[DFT (r2SCAN)] FeRh4CuIn2 (P4/mmm): colour CIELAB (L*) = 81, colour CIELAB (a*) = 0.00, colour CIELAB (b*) = 2, colour CIELAB (C*) = 2
[DFT (r2SCAN)] HfTi2Ru (P4/mmm): colour CIELAB (L*) = 79, colour CIELAB (a*) = 1, colour CIELAB (b*) = -1, colour CIELAB (C*) = 2
[DFT (r2SCAN)] Mg3Ni2In7 (Cmmm): colour CIELAB (L*) = 87, colour CIELAB (a*) = 2, colour CIELAB (b*) = 0.00, colour CIELAB (C*) = 2
[DFT (r2SCAN)] Mg2Ag4In3 (R-3m): colour CIELAB (L*) = 85, colour CIELAB (a*) = 0.00, colour CIELAB (b*) = -4, colour CIELAB (C*) = 4